monoclinic PdGeS2Se in C2/m, +0.75% isotropic strain within the (010) plane; r2SCAN+rVV10; reciprocal of the direction-averaged inverse hole effective mass: 1.355 m0; elastic strain energy: 0.193 meV/atom; direction-averaged in-plane stress σ_ip (positive for tension): 0.326 GPa
rhombohedral VSb3Te8 in R-3m; vdW-DF; magnetization M: 0.12 Bohr magnetons per atom
triclinic SrSbS4 in P-1; DD-PBE0; calculated minimum direct band gap: 1.454 eV
monoclinic C10H8I2N2Pt in C2/c; r2SCAN+D3(BJ) (remark: doubtful); reciprocal of the direction-averaged inverse hole effective mass: 3.060 m0
orthorhombic Sn2C3 in Imm2; r2SCAN+rVV10; formation energy per atom: 1.14 eV per atom
Al4BPAs4 in Imm2, on the lattice of Ga4BPAs4; evGW0@r2SCAN; calculated minimum direct band gap: 1.536 eV
tetragonal Ga2Cr3 in P4/mbm; MACE-MPA-0 (machine-learned potential) (remark: not the ground state); bulk modulus B: 112 GPa
monoclinic Cr2MgCl6 in C2/m; PBEsol+DMFT; largest persistent d-electron local moment in the paramagnet: 3.942 Bohr magnetons; maximum equal-time d-shell moment: 3.990 Bohr magnetons
trigonal Zn3MgSe4 in P3m1; LDA+U; calculated minimum direct band gap: 1.461 eV
C10H10Cl4N2Pt in C2/m, at 1.5 GPa; DD-r2SCANH; calculated minimum direct band gap: 3.157 eV
monoclinic CuBaSbTe3 in P2_1/m; r2SCAN; formation energy per atom: -0.75 eV per atom
monoclinic MnBa2P2O8 in C2/m, +0.8% isotropic strain within the (001) plane; HISS; conduction-band effective mass: 0.83 m0